DFT results

MgZrRuPt (F-43m) was studied in r²SCAN, where its average QTAIM atomic volume of Mg equals 5.2 Å³, its average QTAIM atomic volume of Zr equals 12.5 Å³, its average QTAIM atomic volume of Ru equals 22.2 Å³ and its average QTAIM atomic volume of Pt equals 25.9 Å³.
NiFrO2 (C2/m, No. 12) was studied in r2SCAN+U, where its average Bader charge of Fr equals 0.88 e, its average Bader charge of Ni equals 1.26 e and its average Bader charge of O equals -1.07 e.
Within r²SCAN, CuAu2PS4 (P1) is found to have an elastic tensor component C45 of 3.4 GPa, an elastic tensor component C46 of 1.5 GPa and an elastic tensor component C56 of 3.5 GPa.
Within r²SCAN, Ga2In5Mg5 (C2/m, No. 12) is found to have a modulus of rigidity of 13.4 GPa, an elastic modulus (E) of 36.8 GPa, a Poisson's coefficient ν of 0.37, a crystallographic density Dx of 5.24 g cm⁻³, a K of 48.5 GPa and a Ranganathan–Ostoja-Starzewski anisotropy index of 0.25.
Cu2Pd9Fe (P4/mmm, No. 123) was studied in r²SCAN, where its maximum spin moment within an atomic sphere equals 3.57 μB.
Within r2SCAN+rVV10, Al2BaSb2 (R-3m, No. 166) is found to have a number of 5p electrons per barium atom in filled states of 6.0, a barycentre of the filled part of the Ba 5p band referenced to the Fermi energy of -14.56 eV, a number of 3p electrons per aluminum atom in filled states of 2.0, a number of 5s electrons per antimony atom in filled states of 1.5, a barycentre of the filled part of the Sb 5s band referenced to the Fermi energy of -10.02 eV and a number of 5p electrons per antimony atom in filled states of 4.1.
Ac4NiAl3O12 (I4/mmm) was studied in r2SCAN+U shifted to the HSE06 gap, where its RI (long-wavelength limit) equals 2.14, its ε∞ equals 4.60, its n(589 nm) equals 2.60, its optical anisotropy Δn in the long-wavelength limit equals 0.171, its optical anisotropy Δn (589 nm) equals 0.397 and its direct absorption onset at α = 1 μm⁻¹ equals 2.09 eV.
La4Rh2Ag5 (P2/m) was studied in r²SCAN, where its L* equals 77, its CIELAB a* (+ red, − green) equals 2, its CIE b* equals 5 and its CIELAB chroma equals 5.